First-principles data

We ran PET-MAD-S 1.6 (machine-learned potential) on monoclinic Cd₃Zn₂Te₃Se₂ [Cm, No. 8] and found that its formation energy is -0.65 eV atom⁻¹.